Calculated properties

Q: What does PBEsol+DMFT give for C2CrN2Ti3 in #99?
A: The largest lasting moment of a d shell in the paramagnet is 2.442 μB and the largest instantaneous moment of a d shell is 2.822 μB.

Q: What does HSE06 give for Cs2PdAuO4 in Amm2 (remark: doubtful: it includes the strain energy of another functional's geometry)?
A: The formation energy is -0.71 eV per atom.

Task: estimate the r2SCAN result for the point defect Hg_Al in Al2IrO6 in #136 (substituted fraction x = 1/8).
Answer: density of states within about 0.4 eV of the Fermi level 0.422 states/eV per atom

Q: What does LDA give for BaIr2BAs in I4mm (remark: doubtful: it includes the strain energy of another functional's geometry)?
A: The formation energy is -0.54 eV per atom.

Task: estimate the r2SCAN result for the (0001) facet of La2PPd6 in #166 (22.6-Å-thick slab).
Answer: surface energy 1.04 J/m²

Task: estimate the HSE06+D3 result for a two-dimensional crystal of CuF3 in #12 (2-layer).
Answer: largest spin moment on one atom 1.190 μB

Q: What does rev-vdW-DF2 give for the (010) surface of Pd2P in Cmc21 (8.3 Å film) (remark: doubtful: it includes the strain energy of another functional's geometry)?
A: The surface energy is 1.24 J/m².

Task: estimate the rev-vdW-DF2 result for Sc2Cu2Al2InSn in Cmmm.
Answer: density of states within about 0.4 eV of the Fermi level 0.459 states/eV per atom

Q: What does PBEsol give for the (001) facet of C4Sc2Zr3 in #12 (14.1-Å-thick slab)?
A: The surface energy is 1.50 J/m².

Q: What does r2SCAN give for the (110) facet of HfN4NbZr2 in #123 (6.7-Å-thick slab)?
A: The surface energy is 1.58 J/m².

Task: estimate the TPSS result for CuAu-ordered CuInS2 in P-4m2.
Answer: calculated gap between filled and empty levels 0.106 eV

Q: What does PBEsol give for the (110) facet of AuMoTi2 in #225 (8.9-Å-thick slab)?
A: The density of states within about 0.2 eV of the Fermi level is 0.923 states/eV per atom.

Q: What does PBEsol give for the point defect Pb_Al (5-fold site) in Ag2Al3La2 in #12 (substituted fraction x = 1/12)?
A: The substitution energy is 0.26 eV.

Task: estimate the r2SCAN+rVV10 result for the neutral point defect In_Ge in CdGeIn2O6 in #146 (40 atoms/cell).
Answer: net spin moment of the cell 1 μB and largest spin moment on one atom 0.091 μB

Task: estimate the SCAN+rVV10 result for Ge substituting for In (site 1 of 2) in Pt12PdIn3 in P4/mmm (1 in 6) (remark: doubtful: it includes the strain energy of another functional's geometry).
Answer: substitution energy 0.74 eV

Task: estimate the r2SCAN result for LaY3Au4Ge4 in C2/m (remark: doubtful: the cell and its end members may not have kept one structure).
Answer: energy of mixing from LaAuGe and YAuGe in the P63/mmc structure 2.401 meV/atom

Task: estimate the SevenNet-l3i5 (machine-learned potential) result for the (001) facet of DyIn2Ni in #63 (3.7-Å-thick slab).
Answer: surface energy 0.93 J/m²

Q: What does r2SCAN give for the point defect Be_Zn in spinel Ga2O4Zn (substituted fraction x = 1/4)?
A: The substitution energy is -1.37 eV.

Q: What does r2SCAN give for the point defect Ta_Zr in F4Zr in #141 (substituted fraction x = 1/8)?
A: The net spin moment of the cell is 1 μB and the largest spin moment on one atom is 0.564 μB.

Task: estimate the rMS-RPBEl result for the (001) facet of CaPtSi in #198 (6.3-Å-thick slab).
Answer: work function 3.63 eV

Task: estimate the LDA result for the (010) surface of Y2ScIn3Se6 in C2/m (6.0 Å film).
Answer: electron affinity 3.78 eV

Task: estimate the r2SCAN result for SnSi8C in P1.
Answer: lattice constant a 3.744 Å, lattice constant b 5.348 Å and lattice constant c 10.06 Å

Task: estimate the PET-OMAD-S (machine-learned potential) result for the point defect Se_S in ordered Mg0.75Cd0.25S in #215 (substituted fraction x = 1/16).
Answer: substitution energy 0.38 eV

Q: What does rev-vdW-DF2 give for Ge substituting for C (next to 2 Ta and 4 Ti) in TaTi3C4 in Pm-3m (1 in 16)?
A: The density of states within about 0.4 eV of the Fermi level is 0.286 states/eV per atom.